Simulation summary

| compound | system | functional | remark | free-surface segregation energy from a substitutional site in bulk Cu (negative if bound) (solute at its most stable site on either fracture surface) [eV] |
|---|---|---|---|---|
| Ti at the Σ7 (111) twist grain boundary in fcc Cu | one solute atom per 1.16 nm² | r2SCAN | not checked against measurements | -0.18 |